Simulation summary

At the transition-state theory on optB88-vdW//r²SCAN+rVV10 level, (cyclopentadienyl)tris(dimethylamido)hafnium adsorbed on a full inhibitor layer of diethyl sulfide (bound by Et2S → C2H5S* + C2H5*; 2.7 per nm²), less one molecule per cell, on clean tungsten (110) surface (1.48 nm² of surface per supercell) (remark: not checked against measurements; the inhibitors move aside, over an unknown barrier; with estimated vibrations) shows an Arrhenius activation energy of molecular desorption at 250 °C of 1.27 eV, a log10 k_des (k_des in s⁻¹) for desorption of the intact molecule at 150 °C of 8.9 and a log10 k_des (k_des in s⁻¹) for desorption of the intact molecule at 250 °C of 11.8. At the transition-state theory on ωB97M-V//r²SCAN+rVV10 level, MoO2Cl2 adsorbed on a full inhibitor layer of benzotriazole (bound by benzotriazole + OH* → C6H4N3* + H2O; 2.1 per nm²) on a-SiO2 (4.1 OH/nm²) (1.45 nm² of surface per supercell) (remark: not checked against measurements; one patch of a glass that a learned potential made; the slab has a lower form; with estimated vibrations) shows an Arrhenius activation energy of molecular desorption at 400 °C of 1.05 eV, a log10 k_des (k_des in s⁻¹) for desorption of the intact molecule at 250 °C of 7.2, a log10 k_des (k_des in s⁻¹) for desorption of the intact molecule at 400 °C of 9.5 and a log10 k_des (k_des in s⁻¹) for desorption of the intact molecule at 550 °C of 10.9. At the transition-state theory on rev-vdW-DF2//r²SCAN+rVV10 level, tricarbonyl(2,3-dimethylbutadiene)ruthenium adsorbed on a full inhibitor layer of bis(dimethylamino)dimethylsilane (bound by SiMe2(NMe2)2 → SiC6H17N2* + ½ H2; 1.9 per nm²), less one molecule per cell, on bare Ru(0001) (1.57 nm² cell) (remark: not checked against measurements; with estimated vibrations) shows an Arrhenius activation energy of molecular desorption at 250 °C of 3.12 eV, a log10 k_des (k_des in s⁻¹) for desorption of the intact molecule at 150 °C of -17.4, a log10 k_des (k_des in s⁻¹) for desorption of the intact molecule at 250 °C of -10.3 and a log10 k_des (k_des in s⁻¹) for desorption of the intact molecule at 350 °C of -5.5. According to transition-state theory on HSE06-D3(BJ)//r²SCAN+rVV10, HfCl4 adsorbed on a full inhibitor layer of benzotriazole (bound by benzotriazole + NH2* → C6H4N3* + NH3; 3.4 per nm²), less one molecule per cell, on amorphous Si3N4 film surface with NH2 and NH site densities of 4.3 and 4.3 nm⁻², respectively (1.16 nm² of surface per supercell) (remark: not checked against measurements; one patch of a glass that a learned potential made; the slab has a lower form; with estimated vibrations) has an Arrhenius activation energy of molecular desorption at 250 °C of 1.55 eV, a log10 k_des (k_des in s⁻¹) for desorption of the intact molecule at 150 °C of 0.3, a log10 k_des (k_des in s⁻¹) for desorption of the intact molecule at 250 °C of 3.9 and a log10 k_des (k_des in s⁻¹) for desorption of the intact molecule at 350 °C of 6.3. At the transition-state theory on optB88-vdW//r²SCAN+rVV10 level, tetrakis(dimethylamido)molybdenum adsorbed on a-Al2O3 (7.2 OH/nm²) (1.11 nm² of surface per supercell) (remark: not checked against measurements; a lower, reacted state exists; a structure isn't fully relaxed; one patch of a glass that a learned potential made; the slab has a lower form) shows an Arrhenius activation energy of molecular desorption at 250 °C of 1.37 eV, a log10 k_des (k_des in s⁻¹) for desorption of the intact molecule at 150 °C of 5.5, a log10 k_des (k_des in s⁻¹) for desorption of the intact molecule at 250 °C of 8.7, a log10 k_des (k_des in s⁻¹) for desorption of the intact molecule at 350 °C of 10.8 and a log10 k_des (k_des in s⁻¹) for desorption of the intact molecule at 450 °C of 12.3. At the transition-state theory on r²SCAN+rVV10 level, MoO2Br2 adsorbed on a full inhibitor layer of acetylacetone (enol) (bound by Hacac → C5H7O2* + ½ H2; 3.3 per nm²) on clean molybdenum (110) surface (1.54 nm² of surface per supercell) (remark: not checked against measurements; it binds more strongly between the inhibitors; rates may be too high at low temperature; the adsorbed precursor is ionized, so this holds only at about one per cell; with estimated vibrations) shows an Arrhenius activation energy of molecular desorption at 400 °C of 0.71 eV, a base-10 logarithm of the Arrhenius A factor for non-dissociative desorption in s⁻¹ at 400 °C of 17.0, a log10 k_des (k_des in s⁻¹) for desorption of the intact molecule at 250 °C of 10.1, a log10 k_des (k_des in s⁻¹) for desorption of the intact molecule at 400 °C of 11.7 and a log10 k_des (k_des in s⁻¹) for desorption of the intact molecule at 550 °C of 12.6. At the transition-state theory on rev-vdW-DF2//r²SCAN+rVV10 level, (cyclopentadienyl)tris(dimethylamido)hafnium adsorbed on a full inhibitor layer of butanethiol (bound by BuSH + OH* → C4H9S* + H2O; 3.3 per nm²), less one molecule per cell, on a-HfO2 (6.7 OH/nm²) (1.19 nm² of surface per supercell) (remark: not checked against measurements; one patch of a glass that a learned potential made; with estimated vibrations) shows an Arrhenius activation energy of molecular desorption at 250 °C of 0.63 eV, a log10 k_des (k_des in s⁻¹) for desorption of the intact molecule at 150 °C of 11.5 and a log10 k_des (k_des in s⁻¹) for desorption of the intact molecule at 250 °C of 13.0. According to transition-state theory on rev-vdW-DF2//r²SCAN+rVV10, butanal adsorbed on TiN(111) covered by a complete O layer continuing the N sublattice, with H on one third of the O atoms (0.93 nm² of surface per supercell) (remark: not checked against measurements) has an Arrhenius activation energy of molecular desorption at 250 °C of 0.59 eV, a log10 k_des (k_des in s⁻¹) for desorption of the intact molecule at 150 °C of 10.3, a log10 k_des (k_des in s⁻¹) for desorption of the intact molecule at 250 °C of 11.6, a log10 k_des (k_des in s⁻¹) for desorption of the intact molecule at 350 °C of 12.5 and a log10 k_des (k_des in s⁻¹) for desorption of the intact molecule at 450 °C of 13.2.